Simulation summary

formula & symmetry & theory & remark & lowest plasmon excitation energy (polarization-averaged or polarized along the best-conducting direction) [eV] \\
\hline
Heusler InHfPd$_{2}$ & - & r²SCAN, for the best-conducting or the mean polarisation & above a zero of ε1 at 2.11 eV that is too damped to count & 13.11 \\
SrRuO3 & Pnma & r²SCAN, for the best-conducting or the mean polarisation & - & 1.21 \\